CuCo3Si4O10Cl3 [Cm]
functional: r²SCAN+U+rVV10
remark: the magnetic order is undecided
site magnetic moment (max.): 2.58 μ_B
saturation magnetic polarisation J_s: 0.37 T
energy advantage of parallel spin alignment over the best alternative arrangement: 0.0 meV per magnetic atom

La3Al5SiO14 [P3]
functional: r2SCAN
heat of formation: -3.46 eV atom⁻¹